Crystal; Symmetry; System; Theory; Remark; Result
amorphous indium-gallium oxide (1:1 In:Ga); -; "O atom (bonded to 2 In and 1 Ga; 3.51 Å from the defect) at an O vacancy (charge +2; the missing O was bonded to 1 In and 2 Ga; nearest metals Ga at 2.1 Å, In at 2.3 Å, Ga at 2.4 Å, Ga at 3.0 Å and In at 3.5 Å)"; DFT-r2SCAN; "not checked against measurements; a learned potential made the glass; without the cell's charged background, about 0.2 eV higher per unit of positive charge; with the core hole its sign may differ"; "O 1s binding energy shift without final-state effects, relative to the O average in the defect-free film 0.04 eV; initial-state oxygen 1s core-electron binding energy minus that of the same atom without the defect 0.09 eV"
silanol-terminated SiO2 (α-cristobalite, (101) face) with 4.9 single ≡Si–OH sites per nm²; -; "Mo atom (in a molecule with no bond to the surface; bonded to 4 N) of intact adsorbed Mo(NtBu)2(NMe2)2, adsorbate coverage of 0.61 per nm²"; PBEsol ΔSCF on r2SCAN+rVV10 geometries; "its lab check passed, but had no case like this; its calibration, in a metal, may not carry over; less sure for a transition metal in a compound"; Mo 3d5/2 binding energy (referenced to the vacuum level of the adsorbate-free surface, calibrated to one measured line) 235.68 eV
SiH3Cl(ads) → SiH2Cl(ads) + H(ads) on Si-terminated IrSi(011), axes b < a < c, at an Cl precoverage of 8.9 nm⁻²; -; cell cross-section 1.57 nm^2; harmonic transition-state theory on optB88-vdW//rev-vdW-DF2; "the same calculation in rev-vdW-DF2 missed its lab check on clean surfaces' barriers; the saddle has no imaginary mode on a rigid slab; DFT didn't follow the whole path"; "log10 of the rate constant of the forward reaction in s⁻¹ at 200 °C 5.4; log10 of the rate constant of the forward reaction in s⁻¹ at 300 °C 6.3; log10 of the rate constant of the forward reaction in s⁻¹ at 400 °C 7.0"
amorphous indium-gallium oxide (1:5 In:Ga); -; "O atom (bonded to 3 Ga; 2.33 Å from the defect) at an O vacancy holding one H (charge -1; as H on metal; the missing O was bonded to 4 Ga; nearest metals Ga at 1.4 Å, Ga at 1.8 Å, Ga at 2.3 Å, Ga at 2.5 Å and Ga at 3.3 Å)"; DFT-r2SCAN; "such values missed their lab check; a learned potential made the glass; it may ionize in a larger cell; metals trap two of the electrons, and in HSE06 such forms are almost never as stable as charge +1; the sign means little, as η is near 1"; "NQCC C_Q for ¹⁷O -5.47 MHz; quadrupolar asymmetry parameter ηQ 0.95"
gaseous SeCl(SMe); -; name: chloro(methanethiolato)selenium; binary-encounter-Bethe (BEB) theory on G0W0 levels//ωB97X-D3(BJ); not checked against measurements; "total electron-impact ionization cross section Q_ion(10 eV) 0.213 Å²; total electron-impact ionization cross section Q_ion(12 eV) 1.09 Å²; total electron-impact ionization cross section Q_ion(15 eV) 3.13 Å²; total electron-impact ionization cross section Q_ion(20 eV) 6.73 Å²; total electron-impact ionization cross section Q_ion(30 eV) 11.4 Å²; total electron-impact ionization cross section Q_ion(50 eV) 14.6 Å²"
m-HfO2; -; tungsten–calcium complex (WHf–CaHf), charge -1, spin 1/2, about C1 symmetry, nucleus: Hf with 7 O at 2.04 to 2.23 Å, 3.41 Å from the atom with the most spin; r2SCAN on HSE06 geometries; "hardly checked against measurements for such a metal; the isotropic part lacks core polarization"; "¹⁷⁷Hf Fermi contact hyperfine interaction 25.5 MHz; ¹⁷⁷Hf anisotropic hyperfine parameter b (A∥ = a + 2b) 0.71 MHz"
C; Fd-3m, #227; germanium-vacancy complex (VC–GeC), charge +1, spin 1/2, about C2h symmetry, nucleus: C with 4 C at 1.51 to 1.55 Å, 1.51 Å from the atom with the most spin, mean of 4 alike; PBEsol on HSE06 geometries; -; "¹³C Fermi contact term a -4.27 MHz; dipolar part of the ¹³C hyperfine interaction, (A∥ − A_iso)/2 1.68 MHz; site spin magnetisation (Voronoi-cell integration) 0.008 electrons"
amorphous indium-zinc oxide (5:1 In:Zn); -; "O atom (bonded to 4 In; 3.12 Å from the defect) at an O vacancy (charge 0; the missing O was bonded to 3 In and 1 Zn; nearest metals In at 2.0 Å, In at 2.2 Å, In at 2.5 Å, Zn at 3.3 Å and In at 3.5 Å)"; LAK on r2SCAN geometries; "such values missed their lab check; a learned potential made the glass; it may ionize in a larger cell"; NQCC C_Q for ¹⁷O -1.26 MHz